hydroxylated (101) face of α-cristobalite SiO2 with 4.9 OH nm⁻² present as single silanols, band of the rock of CH3 bonded to Si (mixed with the antisymmetric Si-C stretch of CH3 bonded to Si; the 2nd highest in wavenumber of 3 such; 2 modes per cell) at the reacting site before the step O-SiMe3* + SiH(NMe2)3 → O-SiH(NMe2)2* + SiMe3(NMe2) (earlier: SiMe3(NMe2) binds at O-H and loses NMe2 as HNMe2), supercell cross-section 1.6 nm² by r²SCAN+rVV10 (remark: not checked against measurements) => infrared band strength per cell for out-of-plane polarisation 0.1 km/mol